DFT results

CH<sub>6</sub>N<sub>5</sub>NaO<sub>3</sub> in C2/c, #15 was studied in r2SCAN+rVV10, where its mean net atomic charge of Na from Bader analysis equals 0.89 e, its mean net atomic charge of C from Bader analysis equals 1.56 e, its mean net atomic charge of O from Bader analysis equals -1.08 e, its mean net atomic charge of N from Bader analysis equals -0.52 e and its mean net atomic charge of H from Bader analysis equals 0.57 e.